DFT results

At the r2SCAN shifted to the HSE06 gap level, Ca₂HfO₄ in Pbca, No. 61 shows a refractive index at 589 nm (along a) of 1.91, a refractive index at 589 nm (along b) of 1.90 and a refractive index at 589 nm (along c) of 1.92.